Calculated properties

Crystal, Symmetry, Method, ΔEf [eV per atom]
Ni3Cu2Zn3, #71, PET-OMat-S (machine-learned potential), -0.2
ZrWCrC, #187, SevenNet-l3i5 (machine-learned potential), -0.1
YNi2Ge2, #139, r²SCAN+rVV10, -0.7
Ag2HgSiSe4, #121, vdW-DF-cx, -0.2